SrPt2Ge2 (I4/mmm), wavelength: 633, thickness: 10 by DFT (r2SCAN) -> mean absorption of a small sphere in water from 400 to 700 nm 25.9 μm² per μm³, mean absorption of a small sphere in water from 700 to 1350 nm 8.2 μm² per μm³, mean ε2 of the transitions between bands from 800 to 2500 nm 22.1
BaPt2Al2 (P4/nmm), wavelength: 633, thickness: 10 by DFT-PBEsol -> mean absorption of a small sphere in water from 400 to 700 nm 27.9 μm² per μm³, mean absorption of a small sphere in water from 700 to 1350 nm 4.8 μm² per μm³, mean ε2 of the transitions between bands from 800 to 2500 nm 37.5
ScRh4Ir (C2/m), wavelength: 633, thickness: 10 by DFT-PBEsol -> mean absorption of a small sphere in water from 400 to 700 nm 11.4 μm² per μm³, mean absorption of a small sphere in water from 700 to 1350 nm 2.0 μm² per μm³, mean ε2 of the transitions between bands from 800 to 2500 nm 88.3
ZrIr3B (Pm-3m) by DFT (r2SCAN) -> mean absorption of a small sphere in water from 400 to 700 nm 4.7 μm² per μm³